Calculated properties

amorphous SiO2 with 4.1 OH per nm², reaction O-H* + Ru(acac)3 → O-Ru(acac)2* + Hacac (Ru(acac)3 = tris(acetylacetonato)ruthenium) at a full inhibitor layer of acetic acid (bound by AcOH + OH* → C2H3O2* + H2O; 3.4 per nm²), less one molecule per cell,, 1.45 nm² cell, gas at 10 Pa
functional: transition-state theory on HSE06-D3(BJ)//r2SCAN+rVV10
remark: not checked against measurements; crowded by its periodic images; from a constrained structure, not a true saddle; one patch of a glass that a learned potential made; the slab has a lower form; the top may be a constrained point on the way into the layer; with estimated vibrations
Arrhenius activation energy of the reaction from the adsorbed state (250 °C): 1.77 eV
log10 of the rate constant of the reaction from the adsorbed state in s⁻¹ (250 °C): -6.6